Calculated properties

Compound & System & Functional & Remark & Reorganisation energy λ for q = 0, starting at the q = -1 equilibrium geometry [eV] & Huang–Rhys factor in charge state 0, starting from the geometry of charge state -1 & Effective phonon energy at charge 0, 0/-1 configuration coordinate [meV] & Reorganisation energy λ for q = -1, starting at the q = 0 equilibrium geometry [eV] & Huang–Rhys factor in charge state -1, starting from the geometry of charge state 0 & Effective phonon energy at charge -1, 0/-1 configuration coordinate [meV] \\
\hline
baddeleyite-type HfO2 & complex of a H interstitial and Zr incorporated on the Hf sublattice (H_i–Zr_Hf), total magnetic moment 1 μB for q = 0 and 0 μB for q = -1, metastable configuration at q = 0 & r2SCAN meta-GGA & one charge is never the lowest (negative U); such values missed their lab check & 1.46 & 40 & 32 & 1.93 & 42 & 43 \\